DFT results

Rh₃Y₄ [No. 166] by r²SCAN => C_abs/V of a small sphere in water (400–700 nm) 22 μm²/μm³, C_abs/V of a small sphere in water (700–1350 nm) 5.7 μm²/μm³
ZnCu₂Sc [No. 194] by r²SCAN => C_abs/V of a small sphere in water (400–700 nm) 20 μm²/μm³, C_abs/V of a small sphere in water (700–1350 nm) 7.4 μm²/μm³
Fe5Ir [P4/mmm] by r²SCAN => C_abs/V of a small sphere in water (400–700 nm) 13 μm²/μm³, C_abs/V of a small sphere in water (700–1350 nm) 5.6 μm²/μm³
ScPd4Au [Cmmm] by r²SCAN => C_abs/V of a small sphere in water (400–700 nm) 12 μm²/μm³, C_abs/V of a small sphere in water (700–1350 nm) 5.0 μm²/μm³